{"formula": "LaAg2AlPb", "sg": "I41/amd", "xc": "PET-MAD-S 1.6 (machine-learned potential)", "bulk modulus K [GPa]": 74}